## LiHf2Rh3 intermetallic in #164
PBEsol results
net spin moment: 0.0 μB per atom

## hafnium arsenide (HfAs) in #194
r²SCAN+rVV10 results
mass per unit volume: 10.53 g/cm^3
formation energy with respect to competing phases: 41 meV per atom
cohesive energy: 6.01 eV atom⁻¹
DOS at the Fermi level: 0.46 per eV per atom

## CoRh2Sn3 in Amm2
r2SCAN results
V/N: 19 Å3/atom

## ThAsS in P4/nmm
r²SCAN+rVV10 results
net spin moment: 0.0 μB per atom